- intermetallic Ho3Tl5 in Cmcm, (1 0 0) slab: r²SCAN specific surface energy 0.85 J m-2
- yttrium molybdenum oxide (Y2MoO5) in Pnma: r²SCAN+U E_form -3.24 eV atom⁻¹
- intermetallic ZrTi2 in P6/mmm, (30-31) slab: r²SCAN specific surface energy 1.98 J m-2
- intermetallic HfNi2Rh in P4/mmm, neutral Ni monovacancy (V_Ni), nickel-rich environment: r²SCAN defect formation energy 1.84 eV